[rev-vdW-DF2] β-Si3N4(10-10) with surface densities of 4.5 nm⁻² for NH2 and 4.5 nm⁻² for NH, band of the rock of NH2 bonded to Si (the higher in wavenumber of 2 such; 2 modes per cell) at the reacting site after the step N-H* + HfCl4 → N-HfCl3* + HCl, cell covering 1.3 square nanometres (remark: such values missed their lab check in r2SCAN+rVV10; the product may have lower forms): intensity-weighted centroid of the harmonic frequencies = 913 1/cm
[rev-vdW-DF2] reaction Ni(Me-amd)* → Ni* + Me-amd* on Si-terminated NiSi2(111) precovered with 5.2 CH3 per nm², 1.15 nm² cell, Me-amd: N,N'-dimethylacetamidinate (remark: this method puts whole depositions too far uphill): ΔE_rxn (species adsorbed separately) = 0.23 eV
[DD-RSH-CAM] tetragonal barium titanate [P4mm, no. 99], Sc-on-Ba substitution (ScBa) (remark: the perfect host is probably unstable at 0 K; a further charge may be stable; this method missed its lab check): most positive stable charge state = 1 e, lowest stable defect charge state = 0.00 e
[LC-ωPBE-D3(BJ)/SMD//B3LYP-D4] the aqueous cleavage of the Si-O bond of Si(CH3)(OH)2-OSi(OH)3 (a cluster model of a low-k organosilicate) by water (helped by NH3), 3 further explicit waters, etchant at 1 mol/L, associative path (remark: this method missed its lab check): ΔG of the reactant complex vs. separated reactants (25 °C) = 7.9 kJ/mol, ΔG_TS1 relative to the sum of the isolated reactants (Si–O bond making, T = 25 °C) = 68.5 kJ/mol, G(adduct intermediate) − G(separated reactants) at 25 °C = 60.3 kJ/mol, ΔG_TS2 relative to the free reactants (Si-O breaking, T = 25 °C) = 73.0 kJ/mol, relative free energy of the product complex (PC) at 25 °C, with the sum of the isolated reactants set to zero = 26.0 kJ/mol
[r2SCAN+rVV10] (101) face of α-cristobalite (SiO2) bearing 4.9 single silanols (≡Si–OH) per square nanometre, reaction O-H* + SiCl4 + NMe3 → O-SiCl3* + NMe3·HCl (first ligand exchange), calculated in a cell of 1.63 square nanometers: zero-point vibrational energy (ZPVE) correction to the barrier from the adsorbed state = 0.00 eV, zero-point vibrational energy (ZPVE) correction to the transition state energy with respect to the isolated reactants = 0.03 eV, zero-point correction to the co-adsorption energy of both molecules before reaction = 0.03 eV, zero-point energy correction to the reaction energy (separated reactants to separated products) = -0.01 eV
[r2SCAN with a full core hole] amorphous GaZnO_x (Ga/Zn = 1/2), O atom (neighbours Ga at 1.83 Å (which has 4 O), Ga at 1.87 Å (4 O), Zn at 2.03 Å (4 O)), melt-quench model no. 6, without defects, 1 eV smearing, energy calibration from the experimental ZnO peak position (remark: such values missed their lab check; a learned potential made the glass): O K-edge absorption onset at a cross section of 0.25 Mb = 532.61 eV, center of gravity of the O K-edge absorption from 528 to 548 eV = 538.45 eV, energy position of peak 1 of 3 in the O K-edge X-ray absorption near-edge structure = 535.0 eV, position of the 2nd of 3 oxygen K-edge absorption peaks = 538.6 eV, oxygen K-edge NEXAFS peak position (3rd peak out of 3) = 544.1 eV
[r2SCAN meta-GGA] amorphous InZnO_x (In/Zn = 1/2), O atom (bonded to 4 Zn at 1.94 to 2.01 Å), quenched, defect-free, sample ID 5 (remark: such values missed their lab check; a learned potential made the glass): C_Q(¹⁷O) = 2.08 MHz, quadrupole asymmetry parameter η = 0.86
[rev-vdW-DF2] single gold adatom on the (111) surface of TiN with a full monolayer of fluorine where the next nitrogen layer would be (remark: the same calculation in r2SCAN+rVV10 missed its lab check on barriers; the adatom is metastable, as it's lower once it enters or rearranges the surface; an idealized termination): hopping barrier along the easiest diffusion direction = 0.212 eV
[RPBE on rescaled r2SCAN geometries] CoSi [P213], free-standing 0.66 nm thick (100) film, 12 atomic layers, both faces Co/Si-terminated and cut 0.87 Å above the next Co/Si layer, with 5.2 Cl atoms/nm² adsorbed in an ordered layer on the top face, 300 K, current along the more conductive in-plane <100> axis (remark: not checked against measurements; a lower magnetic state may have been missed; functionals differ widely on its moments): ballistic conductance per unit width = 2.25 G₀/nm, ballistic conductance normalised to cross-sectional area = 0.261 ×10¹⁵ S/m², ballistic G/A as a fraction of the bulk value = 3.47, σ/σ_bulk (same constant τ) = 2.61, majority-spin ballistic conductance fraction G_maj/(G_maj + G_min) = 77 %
[RPBE on r2SCAN+rVV10 geometries] shorted MIM capacitor with a monoclinic (P21/c) HfO2(001) dielectric and Ir(110) electrodes, 8 cation planes, film clamped to the polar phase's lattice, twofold axis a along the polar phase's long axis, fcc Ir strained to the film, abrupt single-domain model (remark: not checked against measurements): total energy of the capacitor minus that of its polar-film counterpart = -88 meV per formula unit, energy relative to the polar capacitor attributable to the two interfaces plus the field = -0.11 J m-2
[HSE06 hybrid DFT] Si3N4/Si(111) interface, N atom (bonded to 1 H at 1.02 Å and 2 Si at 1.67 to 1.72 Å; 5.7 Å from the defect's centre; 1.5 Å into the amorphous Si3N4 from the interface) at an N vacancy (charge -1; 1.2 Å into the amorphous Si3N4 from the interface) in a stack (remark: one small model of the interface): IAO atomic charge of nitrogen in the electronic ground state = -1.04 e
[r2SCAN meta-GGA] amorphous GaZnO_x (Ga/Zn = 2/1), Ga atom (bonded to 4 O at 1.83 to 1.85 Å), quenched, defect-free, sample ID 8 (remark: such values missed their lab check; a learned potential made the glass): ⁷¹Ga C_Q = 10.4 MHz, quadrupole asymmetry parameter η = 0.68
[r2SCAN+rVV10] a parallel bilayer of H-WTe2 on ZrS2 with its upper layer shifted 7/12 of the cell's long diagonal from AbC CaC stacking, sites lettered from the bottom, anions in capitals, strained to a common lattice, AbC AbA is at 1/3 (remark: not checked against measurements; rough, as the gap is nearly or fully closed): energy relative to AbC AbA stacking = 17.28 meV per unit cell, distance from the top atomic plane of the lower layer to the bottom atomic plane of the upper layer = 3.360 Å, electrostatic potential of the top vacuum region relative to the bottom one = 445.2 mV
[rev-vdW-DF2] CH3 adsorbed on the Ir(211) surface precovered with 12.8 × 10^14 F atoms/cm², 1.09 nm² of surface per periodic cell (remark: the layer rearranges into a higher form than its reference, and a lower one may exist): smallest bond length between C of the adsorbate and Ir of the surface = 2.14 Å, smallest bond length between H of the adsorbate and Ir of the surface = 1.95 Å, longest carbon-hydrogen bond length in the adsorbate = 1.16 Å
[r2SCAN+rVV10 on rev-vdW-DF2 geometries] clean Rh(111) single-crystal surface, ordered monolayer of the alcohol C18H38O (R-OH → RO* + ½ H2, R = octadecyl), coverage 5.36 molecules nm⁻², 1 per surface cell (remark: this kind of calculation missed its lab check; such changes were mostly too negative): work-function modification Δϕ due to the coating = -1.56 eV
[r2SCAN+rVV10] perovskite superlattice with BaTiO3 and BaZrO3 layered parallel to the (001) plane, 3/1 SL, zero-stress cell, space group 26 (Pmc2₁), pseudocubic frame, a ≤ b (remark: this method missed its lab check; the cell is polar, so this may be a frozen ferroelectric's response): soft-mode frequency ω_s in the a direction = 163 1/cm, frequency of the b-polarised soft phonon = 163 1/cm, wavenumber of the soft transverse optical phonon polarised along c = 149 1/cm, relative contribution of the soft mode to the lattice dielectric constant along a = 0.14, relative weight of the soft mode in the phonon part of the permittivity (E ∥ b) = 0.14, relative contribution of the soft mode to the lattice dielectric constant along c = 0.71
[DD-PBE0] interstitial H in amorphous In-Sn oxide (In:Sn = 5:1), mean over sites (remark: a learned potential made the glass; not checked against measurements; some of its traps are shallow in r2SCAN, and may ionise in a larger cell): charge-state transition level (+1/−1) under the CBM = -0.94 eV, trap depth below E_C of the (+1/-1) level, after any downhill migration hop in each charge state = -0.93 eV
[PBEsol on r2SCAN geometries] Mo2C [Pbcn], dissolved Nb, rich limits set by the pure elements or spontaneous vacancies, ignoring other compounds (remark: the same calculation in r2SCAN missed its lab check): equilibrium activation energy for diffusion by the Mo vacancy mechanism, relative to its most stable site (Mo-rich limit) = 5.64 eV, Q (V_Mo mechanism, equilibrium, C-rich, from the most stable site) = 5.34 eV
[r2SCAN+rVV10] m-HfO2(-111) (clean), reaction Sn(NMe2)4 → Sn(NMe2)3* + NMe2* (dissociative adsorption), cell cross-section 1.31 nm² parallel to the surface (remark: crowded by its periodic images; the saddle covers only a later part of the step): ZPE contribution to the surface reaction barrier E_a, referenced to the adsorbed reactant = -0.03 eV, difference in zero-point energy between the transition state and the separated reactants = -0.03 eV
[r2SCAN meta-GGA] amorphous In-Ga-Zn-O (In:Ga:Zn = 10:1:1), O atom (bonded to 1 In and 2 Ga at 1.82 to 2.10 Å), quenched, defect-free, sample ID 6 (remark: such values missed their lab check; a learned potential made the glass): C_Q(¹⁷O) = 6.52 MHz, quadrupole asymmetry parameter η = 0.08
[r2SCAN with HSE06 band edges] monoclinic ordered Sc0.125Al0.875N [Cm, no. 8], interstitial Pt (Pt_i), alloy with ordered site occupancies (remark: a lower state may be missing; not converged with the cell's size; such peaks were too low in GaN): E_em (radiative e⁻ capture, initial charge +1) = 2.98 eV
[ωB97M-V//r2SCAN+rVV10] OH-terminated β-Ga2O3(010) with 5.8 terminal OH/nm² plus 5.8 bridging OH/nm², reaction O-GaEt2* + O3 → O-GaEt(OOOEt)* (oxidant's insertion; following O-H* + GaEt3 → O-GaEt2* + C2H6; the grafted Ga is bonded to one O and one OH of the surface), cell cross-section 1.37 nm² parallel to the surface (remark: not checked against measurements): reaction energy from separated reactants to product = -4.04 eV
[r2SCAN+rVV10//rev-vdW-DF2] I transfer from adsorbed MoOI3 to the Mo/Si-terminated tetragonal MoSi2(110) surface to give MoOI2* and I* (remark: the same calculation in rev-vdW-DF2 missed its lab check): E_a from the adsorbed reactant = 0.17 eV
[r2SCAN meta-GGA] cubic Al2Sc [Fd-3m, no. 227], free-standing (100) nanofilm (thickness 0.5 nm), 5 atomic layers, both faces Al-terminated, 300 K, current along the more conductive in-plane <110> axis, by projection on atomic spheres: proportion of the total ballistic conductance G_bal in atomic plane 1 from the top (a plane of aluminum) = 15.6 %, proportion of the total ballistic conductance G_bal in atomic plane 2 from the top (a plane of scandium) = 31.3 %, proportion of the total ballistic conductance G_bal in atomic plane 3 from the top (a plane of aluminum) = 6.2 %
[r2SCAN+rVV10] hydroxylated bixbyite In2O3(111) surface with 3.4 bridging OH groups per nm², Cl atom (bonded to In of the surface) of reacted HfCl4 (split into Cl3Hf (on In and O) and Cl (on In)), adsorption density 0.56 nm⁻² (remark: other products may be lower): Cl–In(surf) bond length = 2.44 Å, vertical distance above the highest heavy atom of the adsorbate-free surface = 0.6 Å
[optB88-vdW//rev-vdW-DF2] reaction Ta((CH3)3CN)(N(CH3)2)(NH2)* → Ta((CH3)3CN)(HN(CH3)2)(NH)* on N-terminated ε-TaN(10-11) (remark: this method puts whole depositions too far uphill): ΔE_rxn (species adsorbed separately) = 0.13 eV
[LC-ωPBE-D3(BJ)/SMD//B3LYP-D4] the aqueous oxidation of the Ge-Ge bond of Ge(GeH3)(OH)2-GeH3 (a cluster model of germanium) by H2SO5, 3 further explicit waters, etchant at 1 mol/L, its parts already together, multistep oxidation (remark: this method missed its lab check; the change with temperature is unreliable; ωB97M-V's barriers for Ge and SiGe are far above those from measured etch rates): decadic logarithm of the Eyring–Polanyi rate per bond in s⁻¹ at 80 °C with the pre-formed etchant complex at 1 mol dm⁻³ = -7.0, decadic logarithm of the Eyring–Polanyi rate per bond in s⁻¹ at 130 °C with the pre-formed etchant complex at 1 mol dm⁻³ = -5.7
[r2SCAN meta-GGA] amorphous InZnO_x (In/Zn = 1/5), H that isn't a hydroxyl's at an O vacancy holding one H (charge 0; with one electron trapped on metals) (remark: not checked against measurements; a learned potential made the glass; such forms are almost never the stable ones; most sites may ionize in a larger cell; some sites aren't minima in HSE06; some sites have a separate and much higher structure than the next lower charge's): ¹H isotropic hyperfine coupling a_iso averaged over 9 sites = 65 MHz, isotropic part of the hydrogen-1 hyperfine tensor (lowest of 9 sites) = 3.0 MHz, ¹H isotropic hyperfine parameter (upper end of the range over 9 sites) = 136 MHz, 1σ dispersion in the isotropic part of the ¹H hyperfine tensor over 9 sites = 44 MHz
[optB88-vdW//rev-vdW-DF2] SiH2Cl2* → SiHCl2* + H* on Si-terminated TaSi2(10-12) with 11.8 Si/nm² preadsorbed, 1.53 nm² of surface per periodic cell (remark: the same calculation in rev-vdW-DF2 missed its lab check on clean surfaces' barriers): E_a from the adsorbed reactant = 0.81 eV, reverse barrier height, E_b,rev, from products at infinite separation on the surface = 1.84 eV, apparent activation energy relative to the gas-phase reactant = 0.24 eV
[G0W0@ωB97X-D3(BJ)//ωB97X-D3(BJ)] gaseous AlCl2(Me-amd), name: dichloro(N,N'-dimethylacetamidinato)aluminium: binding energy of occupied level 1 counted down from the HOMO, degenerate levels counted once = 9.0 eV
[DD-PBE0] H_i in a-In-Ga-Zn-O (In:Ga:Zn = 3:1:1), realization no. 4 of the 168-atom cell, electron chemical potential at the CBM, atomic reference ½H2 (remark: a learned potential made the glass; not checked against measurements; includes a lasting rearrangement of the glass): defect formation energy at the lowest-energy site (q = -1, OH beside two trapped electrons) = 0.11 eV
[transition-state theory with Eckart tunneling on PW6B95-D3(BJ)//ωB97X-D3(BJ)] gas-phase ligand exchange RhCl3 + Si(CH3)3(N(CH3)2) → Rh(N(CH3)2)Cl2 + SiCl(CH3)3 (remark: not checked against measurements; in ωB97M-V at 300 °C it's limited by collisions, so only an upper bound; a ground state's spin is unsure; needs a change of spin, so may be far slower; overstated, as the saddle lies below the reactants): log10 k (k in cm³ molecule⁻¹ s⁻¹, 100 °C, singlet path, high-pressure limit) = -9.6, log10 k (k in cm³ molecule⁻¹ s⁻¹, 200 °C, singlet path, high-pressure limit) = -9.5, log10 k (k in cm³ molecule⁻¹ s⁻¹, 300 °C, singlet path, high-pressure limit) = -9.6, log10 k (k in cm³ molecule⁻¹ s⁻¹, 400 °C, singlet path, high-pressure limit) = -10.2